optB88-vdW//r²SCAN+rVV10 predicts that the reaction HfCp(NMe2)3 → C11H22HfN3* + H* (by C-H scission; HfCp(NMe2)3 = (cyclopentadienyl)tris(dimethylamido)hafnium) at a full inhibitor layer of acetic acid (bound by AcOH → C2H3O2* + ½ H2; 7.6 per nm²) on bare Ru(0001) surface (1.57 nm² of surface per supercell) (remark: not checked against measurements; from a constrained structure, not a true saddle; the inhibitors move aside, over an unknown barrier) has an E<sub>TS</sub> relative to the separated reactants of 4.03 eV, an activation barrier relative to the adsorbed state of 4.80 eV and a change in transition-state energy on inhibition, inhibited minus uninhibited, most favourable site on each surface of 6.20 eV. r²SCAN+rVV10 predicts that the reaction [C6H5N]H* + Hf(MeCp)2Me(OMe) → [C6H5N]Hf(MeCp)2(OMe)* + CH4 (Hf(MeCp)2Me(OMe) = methoxo(methyl)bis(methylcyclopentadienyl)hafnium) at a full inhibitor layer of aniline (bound by aniline → C6H6N* + ½ H2; 2.0 per nm²) on bare W(110) (1.48 nm² cell) (remark: not checked against measurements; a spectator ligand has slipped on or left its metal) has an E<sub>TS</sub> relative to the separated reactants of 0.31 eV and an activation barrier relative to the adsorbed state of 1.44 eV. HSE06-D3(BJ)//r²SCAN+rVV10 gives the reaction N-H* + MoCl5 → N-MoCl4* + HCl at a full inhibitor layer of octylphosphonic acid (bound by OctPO3H2 + NH2* → PC8H18O3* + NH3; 4.3 per nm²) on a-Si<sub>3</sub>N<sub>4</sub> with an areal density of 4.3 per nm² for NH<sub>2</sub> and 4.3 per nm² for NH (1.16 nm² of surface per supercell) (remark: not checked against measurements; from a constrained structure, not a true saddle; its edge-sharing tetrahedra may be unusually reactive; one patch of a glass that a learned potential made; other bonds change too; the slab has a lower form) an E<sub>TS</sub> relative to the separated reactants of 3.95 eV, an activation barrier relative to the adsorbed state of 4.55 eV and a change in transition-state energy on inhibition, inhibited minus uninhibited, most favourable site on each surface of 5.22 eV. r²SCAN on r²SCAN+rVV10 geometries gives the reaction Si-O + NH3 → Si-NH2 + H-O of one molecule with one Si-O bond in amorphous SiO2 of ordinary density, built by bond switching (lowest found in a search over such bonds) (remark: barely checked against measurements; the glass is a bond-switching model; probably about 0.2 eV too low, to judge by coupled cluster on molecules) a transition-state energy relative to the gas-phase molecule and pristine glass of 0.72 eV. ωB97M-V//r²SCAN+rVV10 predicts that the reaction O-[C5H13O2Si]* + HfCl4 → O-HfCl3* + [C5H13O2Si]Cl at a full inhibitor layer of trimethoxy(propyl)silane (bound by Si(nPr)(OMe)3 + H* → SiC5H13O2* + CH4O; 1.6 per nm²) on amorphous Ta2O5 with 4.7 OH per nm² (1.27 nm² cell) (remark: not checked against measurements; one patch of a glass that a learned potential made; the slab has a lower form) has an E<sub>TS</sub> relative to the separated reactants of 0.25 eV, an activation barrier relative to the adsorbed state of 1.74 eV, a reaction energy before product desorption, relative to the separated reactants of -0.74 eV and a reaction energy to the fully separated products, referenced to the separated reactants of 0.49 eV. HSE06-D3(BJ)//r²SCAN+rVV10 predicts that the reaction O-H* + HfI4 → O-HfI3* + HI at a full inhibitor layer of acetylacetone (enol) (bound by Hacac + OH* → C5H7O2* + H2O; 3.3 per nm²) on amorphous HfO<sub>2</sub> with 6.7 OH/nm² (1.19 nm² of surface per supercell) (remark: not checked against measurements; a surface atom is drawn up, over an unknown barrier; an unconfirmed saddle; one patch of a glass that a learned potential made) has an E<sub>TS</sub> relative to the separated reactants of 0.31 eV, an activation barrier relative to the adsorbed state of 1.13 eV and a change in transition-state energy on inhibition, inhibited minus uninhibited, most favourable site on each surface of 2.92 eV. rev-vdW-DF2 on r²SCAN+rVV10 geometries gives the reaction Si-CH3 + HBr → Si-Br + CH4 of one molecule with one Si-CH3 bond in amorphous Si<sub>36</sub>N<sub>22</sub>C<sub>28</sub>H<sub>54</sub> (SiCN:H, [H] = 39 at.%) (one bond chosen for a low TS, 1.88 Å long, coordination 1 N + 3 C at the attacked Si and 3 H + 1 Si at the leaving C, angles to the bond at that C 106°, 112°, 116°) (remark: barely checked against measurements; the glass is a bond-switching model; probably about 0.2 eV too low, to judge by coupled cluster on molecules) a transition-state energy relative to the gas-phase molecule and pristine glass of 0.61 eV and a barrier to reaction from the molecule's energetically most favourable state beside the bond of 0.52 eV. rev-vdW-DF2//r²SCAN+rVV10 gives the reaction [O]* + Mo(CO)6 → [O]Mo(CO)5* + CO at a full inhibitor layer of butanoic acid (bound by nPrCOOH → C4H7O* + O* + ½ H2; 3.9 per nm²), less one molecule per cell, on bare Mo(110) (1.54 nm² cell) (remark: not checked against measurements; from a constrained structure, not a true saddle) an E<sub>TS</sub> relative to the separated reactants of 0.36 eV and an activation barrier relative to the adsorbed state of 0.91 eV.